| crystal | space group | system | functional | remark | result |
|---|---|---|---|---|---|
| lithium silver lutetium selenide Li3AgLu4Se8 | P-3m1, no. 164 | - | hybrid DFT (HSE06) | - | calculated band gap 2.03 eV |
| Ni5O3S5 | Cm, no. 8 | - | HSEsol | - | density of states within about 0.4 eV of the Fermi level 0.230 states/eV per atom |
| ordered LiInTe1.5S0.5 | C2, no. 5 | - | PET-OMAD-S (machine-learned potential) | without LO-TO splitting | highest zone-center phonon 376 cm⁻¹ |
| SrPtPb intermetallic | P-6m2, no. 187 | - | DFT (PBEsol) | - | formation energy -0.57 eV per atom |
| HfMnPtRh intermetallic | F-43m, no. 216 | - | DFT (r2SCAN) | - | calculated band gap 0.00 eV |
| Ir2Ga2Sn intermetallic | P-3m1, no. 164 | - | DFT (r2SCAN) | without LO-TO splitting | highest zone-center phonon 230 cm⁻¹ |
| CaO11Sb2Ta2 | Cm, no. 8 | - | DFT (r2SCAN) | - | volume 15.0 Å³ per atom |
| ordered Bi4Te0.5Se1.5S | Pm, no. 6 | - | r2SCAN+D3(BJ) | - | lattice constant a 7.361 Å; lattice constant b 4.258 Å; lattice constant c 13.90 Å; density 8.138 g/cm³; mean distance to the nearest neighbour 2.932 Å; β of the conventional cell 100.3 ° |
| MgZn4S3Se2 | Imm2 | - | hybrid DFT (HSE06) | - | calculated smallest direct gap 2.954 eV |
| iron nickel silicide Fe3Ni4Si | I4/mmm, no. 139 | - | PET-OMat-S (machine-learned potential) | - | bulk modulus 181 GPa |
| cesium iron fluoride Cs2FeF6 | P-3m1, no. 164 | antiferromagnetic order between adjacent (0001) planes | DFT (PBEsol) | - | volume 17.8 Å³ per atom |
| Ba4PtLi intermetallic | C2/m, no. 12 | - | PET-OMat-S (machine-learned potential) | - | formation energy -0.25 eV per atom |
| ScTiCu intermetallic | Cmmm, no. 65 | - | optB88-vdW | - | density of states within about 0.2 eV of the Fermi level 1.485 states/eV per atom; largest spin moment on one atom 0.000 μB |
| MgIrSn2 intermetallic | Cmcm, no. 63 | +3% axial strain along [001] at fixed cross-section | DFT (r2SCAN) | - | mean distance to the nearest neighbour 2.769 Å; shortest distance from Ir to its first shell of neighbours 2.752 Å; longest distance from Ir to its first shell of neighbours 2.931 Å |
| ordered Mg1.5Zn0.5InPN4 | P1, no. 1 | - | PET-OMat-S (machine-learned potential) | - | formation energy -0.64 eV per atom |
| Ta2MoS5Se | Cm | - | r2SCAN-L | doubtful: it includes the strain energy of another functional's geometry | formation energy -1.05 eV per atom |
| HgMg2S3 | P3m1 | - | PET-OMat-S (machine-learned potential) | - | volume 24.3 Å³ per atom |
| Sc2Ge3 | Immm | - | PET-MAD-S 1.6 (machine-learned potential) | - | formation energy -0.69 eV per atom |
| C6N4 | Pm-3m | - | HSE06+D3 | - | calculated band gap 4.69 eV |
| scandium indium oxide Sc3InO | Pm-3m, no. 221 | - | OFR2 | - | volume 17.2 Å³ per atom |
| chromium iron sulfide CrFe2S4 | P-1, no. 2 | - | DFT (r2SCAN) | - | density of states within about 0.4 eV of the Fermi level 0.498 states/eV per atom; spin polarisation near the Fermi level -6.38 %; largest spin moment on one atom 2.314 μB |
| Nb2SSe9Sn3 | P3m1, no. 156 | biaxially strained by +1.5% in the (0001) plane | r2SCAN+rVV10 | - | strain normal to the (0001) plane -1.057 % |
| Sn3SeTe2 | P-3m1 | P3m1 order with 17% unlike pairs | WC | doubtful: it includes the strain energy of another functional's geometry | energy relative to the P-3m1 order with 33% unlike pairs 1.107 meV/atom |
| Ti2CuAl | P21/m | +2.4% uniaxial strain along [100], other dimensions held | EAM (force field) | doubtful: it relaxed to a cell whose proportions differ from the given one's by over 8% | energy relative to the unstrained cell 2.667 meV/atom; uniaxial stress, positive in tension 2.160 GPa |
| Cu2CrGeSe4 | I-42m | on the lattice of Cu2CrSiSe4 | DFT (PBEsol) | - | calculated band gap 0.00 eV |
| AlLaO6ScY | R3, no. 146 | - | GW (G0W0 from PBE) | - | calculated band gap 6.27 eV |
| Ag2TeCl6 | R-3 | R3 order with 67% unlike pairs | rev-vdW-DF2 | - | energy relative to the R-3 order with 67% unlike pairs 0.001 meV/atom |
| Ag9Cu intermetallic | P4/m, no. 83 | biaxially strained by +1.5% in the (100) plane | DFT (PBEsol) | - | volume 16.3 Å³ per atom |
| Nb3SSe7Ti | P3m1, no. 156 | - | N12 | - | calculated band gap 0.00 eV |
| Pb2Cd3SnS6 | P3m1 | - | MS-PBEl | - | volume 23.3 Å³ per atom |
| CoFe6 | R-3m | - | MACE-MPA-0 (machine-learned potential) | - | volume 11.8 Å³ per atom |
| barium ruthenium oxide BaRuO4 | I41/amd, no. 141 | - | PBEsol+DMFT | - | calculated band gap 0.43 eV |